Simulation summary

Formula & Space group & Case & Theory & Calculated smallest direct gap [eV] \\
\hline
ThCa$_2$S$_4$ & Cmmm & under uniaxial strain of -4.5% in the [001] direction & HSE06 hybrid DFT & 3.440 \\